Calculated properties

| Formula | System | Theory | Remark | Intrinsic-atomic-orbital (IAO) charge of Si (ground state) [e] |
|---|---|---|---|---|
| SiO2/4H-SiC(11-20) interface | Si atom (bonded to 3 C at 1.84 to 1.87 Å and 1 O at 1.84 Å; 1.9 Å from the defect's centre; 2.3 Å into the 4H-SiC from the interface) at a C vacancy (charge +2; 2.2 Å into the 4H-SiC from the interface) in a stack | DFT-HSE06 | one small model of the interface; atoms move off their sites | 1.18 |
| interface model of monoclinic HfO2(001) on a-SiO2 | Si atom (bonded to 3 O at 1.64 to 1.69 Å and 1 N at 1.67 Å; bonded to the added N; 0.6 Å into the amorphous SiO2 from the interface) at an O vacancy with added N (charge -1; 0.3 Å into the monoclinic HfO2 from the interface) in a stack | DFT-HSE06 | one small model of the interface | 1.65 |
| pseudomorphic Si0.5Ge0.5 on Si(001) | Si atom (bonded to 3 Si at 2.35 to 2.42 Å; 2.1 Å from the defect's centre; 2.0 Å into the Si from the interface) at a Si vacancy (charge -2; 3.4 Å into the Si from the interface) in a stack | DFT-HSE06 | one small model of the interface | -0.11 |
| amorphous Hf0.5Zr0.5O2 on amorphous SiO2 | Si atom (bonded to 4 O at 1.58 to 1.70 Å; 2.3 Å from the defect's centre; 0.9 Å into the amorphous SiO2 from the interface) at interstitial H (charge +1; 1.7 Å into the amorphous SiO2 from the interface) in a stack | DFT-HSE06 | one small model of the interface | 1.79 |
| HfO2 film on the Si(001) substrate | Si atom (bonded to 1 F at 1.61 Å and 3 Si at 2.34 to 2.40 Å; bonded to the added F; 0.7 Å into the Si from the interface) at a Si dangling bond (backed by three Si) with added F (charge 0; 0.1 Å into the amorphous HfO2 from the interface) in a stack | DFT-HSE06 | one small model of the interface | 0.57 |
| Si3N4 on the polar faces of GaN | Si atom (bonded to 3 N at 1.71 to 1.79 Å; 1.6 Å from the defect's centre; 4.4 Å into the amorphous Si3N4 from the interface at the Ga face (0001) of GaN) at an N vacancy (charge +1; 3.4 Å into the amorphous Si3N4 from the interface at the Ga face (0001) of GaN) in a stack | DFT-HSE06 | one small model of the interface | 1.13 |
| La-doped HfO2/SiO2 on Si(001) | Si atom (bonded to 1 F at 1.59 Å, 1 O at 1.64 Å and 2 Si at 2.36 Å; bonded to the added F; 0.5 Å into the Si from the Si/SiO2 interface at the channel's lower face) at a Si dangling bond (backed by two Si and one O) with added F (charge 0; 0.2 Å into the amorphous SiO2 from the Si/SiO2 interface at the channel's lower face) in a stack | DFT-HSE06 | one small model of the interface | 1.16 |
| GaN/SiO2 heterostructure formed on the polar surfaces of GaN | added Si atom (bonded to 3 N at 1.85 to 1.93 Å; 0.6 Å into the GaN from the interface at the Ga face (0001) of GaN) at a Ga dangling bond (backed by three N) with Si in place of the Ga (charge 0; 0.6 Å into the GaN from the interface at the Ga face (0001) of GaN) in a stack | DFT-HSE06 | one small model of the interface | 0.73 |
| HfO2/SiO2 on Si0.75Ge0.25(001) strained to Si | Si atom (bonded to 3 Si at 2.30 to 2.33 Å; 2.6 Å from the defect's centre; 4.6 Å into the Si0.75Ge0.25 from the Si0.75Ge0.25/SiO2 interface at the channel's upper face) at C on Si's site with added H (charge -1; 3.0 Å into the Si0.75Ge0.25 from the Si0.75Ge0.25/SiO2 interface at the channel's upper face) in a stack | DFT-HSE06 | one small model of the interface; the alloy is an ordered stand-in | -0.32 |